First-principles data

compound, space group, system, method, remark, result
Ge2Si5C, I-4, "(100) surface, 13.2 Å film", SCAN, -, conduction band minimum below the vacuum level 4.50 eV
MgPb2SSe2, P-3m1, "neutral Pb-on-Mg antisite, 24-atom cell", r2SCAN meta-GGA, -, calculated largest gap near EF 0.505 eV; calculated highest occupied to lowest unoccupied eigenvalue gap 0.505 eV
rhombohedral Al1 Ga1 In2 Sb4, R3m, "neutral In-on-Ga antisite, 32-atom cell, chemical potentials of the pure elements", TPSS, doubtful: it includes the strain energy of another functional's geometry, defect formation enthalpy ΔHf 0.19 eV
monoclinic Br1 Pb1 S2 Sb1, C2/m, "(100) facet, 13.7 Å thin film", GGA-PBE, -, conduction band minimum below the vacuum level 4.33 eV